Simulation summary

m-HfO<sub>2</sub>(010) with TiN(001) top and bottom electrodes and 3.7 additional O atoms per nm², Al on Hf's site (3.3 Å into the monoclinic HfO2(010) from the electrode's outer plane; nearest its centre are Al at 0.0 Å, O at 1.8 Å and O at 1.8 Å) in a stack by PBEsol on r²SCAN geometries (remark: atoms' shifts narrowly missed their lab check; one small model of the interface) -> defect-induced initial-state ΔE<sub>B</sub>(Ti 2p) for one atom at a distance of 3.5 Å from the defect center 0.19 eV, defect-induced initial-state ΔE<sub>B</sub>(Hf 4f) for one atom at a distance of 3.6 Å from the defect center 0.08 eV, defect-induced initial-state ΔE<sub>B</sub>(O 1s) for one atom at a distance of 3.6 Å from the defect center 0.06 eV, defect-induced initial-state ΔE<sub>B</sub>(N 1s) for one atom at a distance of 3.6 Å from the defect center -0.14 eV
orthorhombic Hf<sub>0.5</sub>Zr<sub>0.5</sub>O<sub>2</sub> capacitor with TiN(111) electrodes and an excess of 5.6 oxygen atoms per nm², Al on Ti's site (in the electrode's outer plane that the polarization points towards; nearest its centre are Al at 0.0 Å, O at 1.9 Å and O at 1.9 Å) in a stack by PBEsol on r²SCAN geometries (remark: atoms' shifts narrowly missed their lab check; one small model of the interface; the oxide has a head-to-head domain wall) -> defect-induced Ti 2p core-level binding energy shift (initial-state approximation, mean of 3 atoms at 3.0 Å from the defect centre, higher-valued of 2 groups there) 0.11 eV, defect-induced ΔE<sub>B</sub>(Ti 2p) (initial state, averaged over 5 atoms 3.1 Å from the defect center) -0.03 eV, defect-induced initial-state ΔE<sub>B</sub>(Hf 4f) for one atom at a distance of 3.2 Å from the defect center 0.10 eV